Computed values

## monoclinic HfO2 [P21/c], Nb on Hf's site next to interstitial H, charge +1, spin 1/2, about C1 symmetry, nucleus: Nb with 7 O at 2.05 to 2.20 Å and 1 H at 2.33 Å, part of the defect and with the most spin
r2SCAN on HSE06 geometries results
spin density integrated over the atom's Voronoi cell: 0.743 electrons

## HZO [Pc], W–vacancy complex (WHf–VZr), polar orthorhombic phase, Hf and Zr in alternate (001) planes, charge -3, spin 1/2, about C1 symmetry, nucleus: W with 7 O at 1.77 to 2.50 Å, part of the defect and with the most spin
DD-PBE0 on HSE06 geometries results
spin density integrated over the atom's Voronoi cell: 0.757 electrons

## 3C-SiC [F-43m], vanadium (V, which isn't a vacancy) on Si's site, 3C polytype, charge 0, spin 1/2, about D2d symmetry, nucleus: C with 3 Si at 1.87 to 1.88 Å and 1 V at 1.96 Å, 1.96 Å from the atom with the most spin, mean of 4 alike
r2SCAN on HSE06 geometries results
spin density integrated over the atom's Voronoi cell: -0.011 electrons

## m-zirconia, Ti–O complex (Ti_Zr–Oᵢ), charge -1, spin 1/2, about C1 symmetry, nucleus: Zr with 7 O at 2.06 to 2.28 Å, 3.2 Å from the atom with the most spin
PBEsol on HSE06 geometries results
remark: this charge is never the stable one
spin density integrated over the atom's Voronoi cell: -0.004 electrons

## gallium arsenide, interstitial Fe atom (Feᵢ), charge +2, spin 2, about C3v symmetry, nucleus: Ga with 4 As at 2.43 to 2.55 Å, 5.02 Å from the atom with the most spin, mean of 3 alike
DD-PBE0 on HSE06 geometries results
spin density integrated over the atom's Voronoi cell: 0.022 electrons

## HfSiO4 [I41/amd], P on Si's site next to a vacancy of Hf, charge 0, spin 1/2, about C1 symmetry, nucleus: Si with 4 O at 1.61 to 1.70 Å, 1.7 Å from the atom with the most spin
DD-PBE0 on HSE06 geometries results
remark: this charge is never the stable one
spin density integrated over the atom's Voronoi cell: -0.004 electrons

## tetragonal rutile tin dioxide, Os-on-Sn substitution (OsSn), charge +1, spin 3/2, about D2h symmetry, nucleus: Sn with 6 O at 2.05 to 2.13 Å, 3.74 Å from the atom with the most spin, mean of 4 alike
DD-PBE0 on HSE06 geometries results
spin density integrated over the atom's Voronoi cell: 0.003 electrons

## gallium phosphide, P-on-Ga antisite defect (PGa), charge -1, spin 1/2, about C3v symmetry, nucleus: P with 3 P at 2.29 to 2.30 Å, part of the defect and with the most spin
HSE06 results
spin density integrated over the atom's Voronoi cell: 0.285 electrons
PAW-sphere s spin population of the atom: 0.092 electrons
N_p↑ − N_p↓ in the atom's PAW sphere: 0.120 electrons
d-orbital spin population in the atom's PAW sphere: 0.004 electrons

## aluminum nitride, Si–Ti complex (SiAl–TiAl), charge +1, spin 1/2, about C1 symmetry, nucleus: Al with 4 N at 1.88 to 1.90 Å, 3.02 Å from the atom with the most spin
r2SCAN on HSE06 geometries results
spin density integrated over the atom's Voronoi cell: 0.005 electrons

## rutile titanium dioxide [P4₂/mnm], Al–F complex (AlTi–FO), charge -1, spin 1/2, about C1 symmetry, nucleus: Ti with 6 O at 1.92 to 2.00 Å, 3.57 Å from the atom with the most spin, mean of 2 alike
HSE06 results
spin density integrated over the atom's Voronoi cell: 0.016 electrons
PAW-sphere s spin population of the atom: 0.001 electrons
N_p↑ − N_p↓ in the atom's PAW sphere: 0.001 electrons
d-orbital spin population in the atom's PAW sphere: 0.017 electrons

## indium phosphide, vacancy–H complex (V_In–Hᵢ), charge -1, spin 1/2, about Cs symmetry, nucleus: P with 3 In at 2.56 Å, with the most spin
HSE06 results
spin density integrated over the atom's Voronoi cell: 0.745 electrons
PAW-sphere s spin population of the atom: 0.020 electrons
N_p↑ − N_p↓ in the atom's PAW sphere: 0.372 electrons
d-orbital spin population in the atom's PAW sphere: -0.001 electrons

## gallium nitride, B–F complex (B_Ga–Fᵢ), charge 0, spin 1/2, about Cs symmetry, nucleus: F with 1 B at 1.38 Å, part of the defect, 2.0 Å from the atom with the most spin
r2SCAN on HSE06 geometries results
spin density integrated over the atom's Voronoi cell: 0.061 electrons

## beta-silicon nitride [P6₃/m], Ag-on-Si substitution (AgSi), charge -1, spin 1, about Cs symmetry, nucleus: N with 2 Si at 1.67 to 1.68 Å and 1 Ag at 2.08 Å, 2.08 Å from the atom with the most spin
r2SCAN on HSE06 geometries results
spin density integrated over the atom's Voronoi cell: 0.367 electrons

## alpha-quartz silica [P3₂21], C–Zr complex (CSi–ZrSi), charge -1, spin 1/2, about C1 symmetry, nucleus: Si with 4 O at 1.60 to 1.62 Å, 2.54 Å from the atom with the most spin
DD-PBE0 on HSE06 geometries results
remark: a lower, rearranged state exists
spin density integrated over the atom's Voronoi cell: 0.002 electrons

## diamond-cubic Ge [Fd-3m], interstitial Co, at the measured lattice, charge +1, spin 1, about Td symmetry, nucleus: Ge with 4 Ge at 2.45 to 2.49 Å and 1 Co at 2.85 Å, 2.85 Å from the atom with the most spin, mean of 6 alike
DD-PBE0 on HSE06 geometries results
spin density integrated over the atom's Voronoi cell: -0.003 electrons

## silicon, Te–O complex (Te_Si–Oᵢ), charge +1, spin 1/2, about Cs symmetry, nucleus: Te with 4 Si at 2.58 to 2.68 Å, part of the defect, 2.68 Å from the atom with the most spin
DD-PBE0 on HSE06 geometries results
remark: probably depends on the cell's size
spin density integrated over the atom's Voronoi cell: 0.022 electrons

## zirconium silicate [I4₁/amd], P–vacancy complex (PSi–VSi), charge 0, spin 1/2, about Cs symmetry, nucleus: Si with 4 O at 1.62 to 1.64 Å, 3.38 Å from the atom with the most spin
DD-PBE0 on HSE06 geometries results
spin density integrated over the atom's Voronoi cell: 0.000 electrons